Simulation summary

compound  symmetry  functional  magnetic moment [μB per atom]
Rb3K(BF4)4  P-4m2  r²SCAN  0.00
KPO3 (potassium metaphosphate)  Pbcm  r2SCAN+rVV10  0.00